orthorhombic TiV2Ru in Immm, No. 71
functional: r2SCAN meta-GGA
bulk modulus: 210 GPa

BaCaLa2In4 in R-3m
functional: r2SCAN meta-GGA
elastic constant (C11): 77.6 GPa
elastic constant (C12): 25.3 GPa
elastic constant (C13): 21.0 GPa
elastic constant (C33): 61.9 GPa
elastic constant (C44): 16.7 GPa
elastic constant (C14): -12.6 GPa

hexagonal Nd5Bi3 in P63/mcm, No. 193
functional: r2SCAN+rVV10
remark: 4f levels left out
calculated band gap with spin-orbit coupling: 0.00 eV

V4Co5Sb5 in I-4
functional: r2SCAN meta-GGA
elastic constant (C11): 251 GPa
elastic constant (C12): 101 GPa
elastic constant (C13): 100 GPa
elastic constant (C33): 262 GPa
elastic constant (C44): 72.5 GPa
elastic constant (C66): 71.6 GPa

Mn3O4(OH)2 in C2/m
functional: r2SCAN+U
mean Bader charge (Mn): 1.92 e
mean Bader charge (O): -1.17 e
mean Bader charge (H): 0.63 e

tetragonal ZnH2Cl2 in P42/mmc, No. 131
functional: HSE06 hybrid DFT
calculated least direct gap: 6.21 eV
calculated band gap with spin-orbit coupling: 6.18 eV

monoclinic SnBiP in C2/m, No. 12
functional: r2SCAN+rVV10
shear modulus: 17.1 GPa
Young's modulus: 46.3 GPa
Poisson ratio: 0.35
density: 7.39 g/cm³
hydrostatic bulk modulus: 51.1 GPa
universal anisotropy index: 4.9

monoclinic Rb2Nd2HfS6 in C2/m, No. 12
functional: r2SCAN+rVV10
electron mass (along b): 0.41 m_e
electron mass (at 14° from [101]): 0.92 m_e
electron mass (at 5° from [10−1]): 2.1 m_e

orthorhombic HfTaNi4 in Imma, No. 74
functional: r2SCAN meta-GGA
mean Bader charge (Hf): 1.55 e
mean Bader charge (Ta): 1.22 e
mean Bader charge (Ni): -0.69 e

Tl2HfBr4F2 in C2/m
functional: HSE06 hybrid DFT
calculated least direct gap: 4.38 eV
calculated band gap with spin-orbit coupling: 4.11 eV
calculated least direct gap with spin-orbit coupling: 4.35 eV

Ho2Co3Si5 in C2/c
functional: r2SCAN meta-GGA
shear modulus: 94.2 GPa
Young's modulus: 234 GPa
Poisson ratio: 0.24
density: 7.44 g/cm³
hydrostatic bulk modulus: 151 GPa
universal anisotropy index: 0.16

monoclinic ordered Rb1.5K0.5NpSe3 in C2/m, No. 12
functional: r2SCAN+rVV10
mean Bader charge (Rb): 0.79 e
mean Bader charge (K): 0.78 e
mean Bader charge (Np): 1.92 e
mean Bader charge (Se): -1.17 e

Zn4AsNBr2 in I-4
functional: r2SCAN meta-GGA
formation energy: -0.49 eV/atom

Sr3Pd8In in R3m
functional: r2SCAN meta-GGA
plasma frequency: 2.75 eV
rms Fermi velocity: 3.91 ×10⁵ m/s
resistivity times mean free path: 26.7 ×10⁻¹⁶ Ω m²
lowest plasma frequency: 2.43 eV
highest plasma frequency: 2.89 eV
resistivity times mean free path along best axis: 24.5 ×10⁻¹⁶ Ω m²

tetragonal Ta2Ir2In in P4/mbm, No. 127
functional: r2SCAN meta-GGA
interband ε2 (0.5 eV): 54
interband ε2 (0.75 eV): 34
interband ε2 (1 eV): 23
interband ε2 (1.25 eV): 30
interband ε2 (1.5 eV): 29
interband ε2 (2 eV): 27

orthorhombic Sr3VO6 in Cmc21, No. 36
functional: r2SCAN meta-GGA
net magnetic moment: 0.00 μB/atom

trigonal K3TcO5 in P3121, No. 152
functional: r2SCAN meta-GGA
mean Bader charge (K): 0.86 e
mean Bader charge (Tc): 2.64 e
mean Bader charge (O): -1.05 e

tetragonal Ba2EuReO6 in I4/m, No. 87
functional: r2SCAN meta-GGA
mean Bader charge (Ba): 1.58 e
mean Bader charge (Eu): 1.81 e
mean Bader charge (Re): 2.71 e
mean Bader charge (O): -1.28 e

orthorhombic TiRh3Ga2 in Cmmm, No. 65
functional: r2SCAN meta-GGA
remark: metallic, and in good metals electrons carry most of the heat
bulk over shear modulus: 3.10
longitudinal sound speed: 5.54 km/s
transverse sound speed: 2.63 km/s
mean sound speed: 2.96 km/s
Debye temperature: 366 K
minimum lattice thermal conductivity: 1.0 W/(m K)

orthorhombic AgNbS3 in Cmcm, No. 63
functional: r2SCAN meta-GGA
mean Bader charge (Ag): 0.47 e
mean Bader charge (Nb): 1.94 e
mean Bader charge (S): -0.80 e

orthorhombic AgSeH in Aem2, No. 39
functional: r2SCAN+rVV10
mean electron effective mass: 0.37 m_e

rhombohedral RuPt4 in R-3m, No. 166
functional: r2SCAN meta-GGA
states at the Fermi level: 1.38 per eV per atom

tetragonal Nb2Si in I4/mcm, No. 140
functional: r2SCAN meta-GGA
plasma frequency: 3.23 eV
rms Fermi velocity: 3.32 ×10⁵ m/s
resistivity times mean free path: 17.5 ×10⁻¹⁶ Ω m²
lowest plasma frequency: 2.87 eV
highest plasma frequency: 3.85 eV
resistivity times mean free path along best axis: 13.6 ×10⁻¹⁶ Ω m²

hexagonal PbCd2Ni6Te3O18 in P63/m, No. 176
functional: r2SCAN+U
electrons per atom (filled shells, Ni 3d): 8.2
band centre from the valence band top (filled shells, Ni 3d): -2.51 eV
electrons per atom (filled shells, Te 5s): 0.7
band centre from the valence band top (filled shells, Te 5s): -9.91 eV
electrons per atom (filled shells, Te 5p): 1.3
band centre from the valence band top (filled shells, Te 5p): -5.68 eV

C14H16N2O in P-1
functional: r2SCAN+rVV10
electron density of states mass: 8.1 m_e
effective density of conduction states at 300 K: 5.8e+20 per cm³
distance to the next conduction band: 0.00 eV
hole mass: 7.6 m_e
hole density of states mass: 5.7 m_e
effective density of valence states at 300 K: 3.4e+20 per cm³

orthorhombic Ni8Ge2As in Immm, No. 71
functional: r2SCAN meta-GGA
mean Bader charge (Ni): -0.01 e
mean Bader charge (Ge): 0.13 e
mean Bader charge (As): -0.22 e

tetragonal ordered ScTiSb0.5As0.5 in I4mm, No. 107
functional: r2SCAN meta-GGA
quadrupole coupling size (Sb): 60.4 MHz
highest NQR line (Sb): 18.1 MHz
field gradient Vzz (As): 0.41 ×10²¹ V/m²
field gradient's asymmetry (As): 0.68
quadrupole coupling size (As): 3.07 MHz
highest NQR line (As): 1.65 MHz

orthorhombic YPdPtAg in Pmmm, No. 47
functional: r2SCAN meta-GGA
absorption of a small sphere in water (400 to 700 nm): 13 μm²/μm³
absorption of a small sphere in water (700 to 1350 nm): 3.8 μm²/μm³

monoclinic Li2Pb3PaS6 in C2/m, No. 12
functional: r2SCAN meta-GGA
calculated least direct gap: 0.75 eV
calculated band gap with spin-orbit coupling: 0.39 eV

tetragonal ZrFeBC in P4/nmm, No. 129
functional: r2SCAN meta-GGA
electrons per atom (filled shells, C 2p): 3.3
band centre from the Fermi level (filled shells, C 2p): -4.08 eV

orthorhombic Ba3TaAs3O in Pnma, No. 62
functional: r2SCAN+rVV10
hydrostatic bulk modulus: 41.6 GPa

tetragonal Sr2ZnSbO6 in I4/m, No. 87
functional: HSE06 hybrid DFT
calculated band gap: 0.20 eV